According to r²SCAN+rVV10, α-cristobalite SiO2(101) with 4.9 × 10^14 cm⁻² single silanols, after adsorbing 4.9 × 10^14 cm⁻² HF (1.63 nm² cell) (remark: from a provisional projection) has a baseline mean ICOHP per surviving Si–O back bond, prior to modification, surface Si that goes on to bond 1 added F of -8.98 eV and an ICOHP_avg,after of retained Si–O back bonds for surface Si coordinated by 1 added F of -9.15 eV.

At the r²SCAN+rVV10 level, hydroxyl-terminated monoclinic-phase HfO2(001) carrying 7.6 bridging OH groups per nm², after 5.7 OH groups per nm² were each replaced by one Cl (1.05 nm² cell) (remark: from a provisional projection) shows a baseline mean ICOHP per surviving Hf–O back bond, prior to modification, surface Hf that goes on to bond 1 added Cl of -4.53 eV and an ICOHP_avg,after of retained Hf–O back bonds for surface Hf coordinated by 1 added Cl of -4.95 eV.

At the r²SCAN+rVV10 level, initially bare anatase TiO2(101), after replacing 2.6 O per nm² by 2 F each (1.16 nm² cell) (remark: from a provisional projection) shows a baseline mean ICOHP per surviving Ti–O back bond, prior to modification, surface Ti that goes on to bond 1 added F of -3.76 eV and an ICOHP_avg,after of retained Ti–O back bonds for surface Ti coordinated by 1 added F of -4.34 eV.

According to r²SCAN+rVV10, amorphous InGaZnO4 with OH (rearranged, 5.2 HCl adsorbed per nm²) (1.16 nm² cell) (remark: a rebuilt layer, which a real surface needn't reach; from a provisional projection; one patch of a glass that a learned potential made) has a baseline mean ICOHP per surviving In–O back bond, prior to modification, surface In that goes on to bond 1 added Cl of -3.54 eV and an ICOHP_avg,after of retained In–O back bonds for surface In coordinated by 1 added Cl of -3.11 eV.